Calculated properties

Calculations on the gas-phase reaction HfCl4 + B(OH)(OSiH3)2 → Hf(OB(OSiH3)2)Cl3 + HCl (second reactant: a molecular model of boron's hydroxyl; surface modeled: silica) with ωB97M-V//ωB97X-D3(BJ) (remark: not checked against measurements; the new group bends back onto the metal, which a surface may not allow) yield a reaction enthalpy ΔH_r (298 K) of -4.3 kJ mol⁻¹, a Gibbs free energy of reaction at 100 °C and 1 bar of 3.7 kJ mol⁻¹, a Gibbs free energy of reaction at 200 °C and 1 bar of 6.7 kJ mol⁻¹, a Gibbs free energy of reaction at 300 °C and 1 bar of 9.7 kJ mol⁻¹ and a Gibbs free energy of reaction at 400 °C and 1 bar of 12.7 kJ mol⁻¹.